Computed values

Calculations on an unsupported (001) nanosheet comprising 8 cationic layers of t-ZrO2 (P42/nmc) (indexed on a 3.6 × 3.6 × 5.2 Å cell, with 2 H2O taken up on each face per 26 Å² cell) with PBEsol on r2SCAN+rVV10 geometries (remark: not checked against measurements; it may have no barrier to the lower form; sensitive to the arrangement of H; only metastable) yield a magnitude of the difference between its faces' vacuum levels of 0.01 eV.
With PBEsol on r2SCAN+rVV10 geometries, we obtain for a free-standing (001) film of 2 cation layers cut from monoclinic (P21/c) HfO2 (with 2 H2O taken up on each face per 26 Å² cell) (remark: not checked against measurements; sensitive to the arrangement of H) a magnitude of the difference between its faces' vacuum levels of 0.00 eV.